We ran HSE06 on NH4KI2 (space group I41/amd) and found that its calculated VBM–CBM gap is 4.7 eV. We ran r2SCAN+rVV10 on Ba₄NpSe₆ (space group R3̄c) and found that its local magnetic moment on Np is 3.04 μB and its local magnetic moment on Se is -0.04 μB.